Simulation summary

We ran r2SCAN+rVV10 on the etch step (*N)SiF3 + H2O(g) → *NH + SiF3(OH)(g) (H2O breaking the last Si-N back bond; once the site has reacted with 2 HF) on (0001) surface of β-Si3N4 terminated by OH (6.0 nm⁻²) and NH (6.0 nm⁻²) (1.50 nm² surface cell) (remark: the surface is metastable, as it has a lower form) and found that its length of the newly formed N–H bond in the product is 1.01 angstrom.
When the etch step *NH + HBr(g) → Br (on 1 Zr) + *NH-H (HBr splitting its H-Br bond; once the site has reacted with 1 HBr) on bare ZrN(100) surface (1.36 nm² surface cell) is calculated with r2SCAN+rVV10, the length of the newly formed N-H bond in the product is 1.02 angstrom.
We ran r2SCAN+rVV10 on the etch step (*NH)SiF3 + HF(g) + H2O(g) → *NH2 + H2O(g) + SiF4(g) (HF breaking the last Si-N back bond, with H2O as the proton's relay) on single-silanol-terminated (101) surface of α-cristobalite SiO2 with a hydroxyl density of 4.9 nm⁻² (1.63 nm² surface cell) and found that its length of the newly formed N–H bond in the product is 1.01 angstrom.